1. rhombohedral Ti5C4O(0001) surface in No. 166: DFT (r2SCAN) work function 4.47 eV
2. LaAg in Pm-3m, (110) surface: DFT-LDA work function 3.02 eV
3. CsCl-type ScRh(211) surface: DFT (r2SCAN) work function 3.38 eV
4. PrPt2Zn4 in P42/mnm, (201) surface: DFT (r2SCAN) work function 3.84 eV